Task: estimate the r2SCAN result for orthorhombic CoWNb2B3 (Cmcm).
Answer: theoretical band gap 0.00 eV

Q: What does HSE06 give for Cs10MoAs14O3SI2 (P1)?
A: The theoretical band gap is 1.29 eV.

Q: What does r2SCAN give for triclinic SbO2 (P1) (no spin)?
A: The theoretical band gap is 3.07 eV.
Experiment gives SbO2 (phase not stated) an optical gap of 2.95 eV (UV spectroscopy).

Task: estimate the r2SCAN result for orthorhombic Sn5Cr3Y2 (Amm2).
Answer: theoretical band gap 0.00 eV

Q: What does r2SCAN give for tetragonal Nb7Ge (P4/nmm)?
A: The theoretical band gap is 0.00 eV.

Task: estimate the SCAN result for orthorhombic Ca2SrBaSi2 (Pmn21).
Answer: theoretical band gap 0.53 eV

Task: estimate the HSE06 result for Gd2Ge2O7 (P1).
Answer: theoretical band gap 5.21 eV

Q: What does r2SCAN give for tetragonal Mo4B (P42/mnm)?
A: The theoretical band gap is 0.00 eV.

Q: What does HSE06+D3 give for monoclinic VPtSbS6 (P2/m)?
A: The theoretical band gap is 1.20 eV.

Task: estimate the r2SCAN+U+rVV10 result for CuCoVO4 (Imma).
Answer: theoretical band gap 1.23 eV

Task: estimate the HSE06 result for monoclinic BeNa2O2 (C2/m).
Answer: theoretical band gap 4.11 eV

Q: What does HSE06 give for tetragonal InRbO2 (I-42d)?
A: The theoretical band gap is 3.18 eV.